First-principles data

Y5GaAl4 in P4/mmm, (110) surface, 10.1 Å film
functional: r2SCAN meta-GGA
surface energy γ: 1.12 J m-2

Mo$_{3}$GeSi$_{5}$ in Imm2, (010) slab, t$_{film}$ = 19.3 Å
functional: MVS
E$_{vac}$ − E$_{F}$: 4.85 eV

Co$_{3}$Pt$_{2}$NiSi$_{3}$ in P3m1, (11-20) slab, t$_{film}$ = 7.6 Å
functional: GGA-PBEsol
surface energy γ: 2.11 J m-2

(100) monoclinic KAuCl2 surface in C2/m, 8.1 Å slab
functional: HSE06 hybrid DFT
electron affinity (EA): 2.20 eV